Simulation summary

According to DFT (PBEsol), orthorhombic BaBr2 [Pnma, orthorhombic] (remark: doubtful) has a hole conductivity effective mass (directional harmonic mean) of 0.867 mₑ. According to DFT (PBEsol), HfSi5N8 [F-43m, cubic] has a hole conductivity effective mass (directional harmonic mean) of 1.354 mₑ.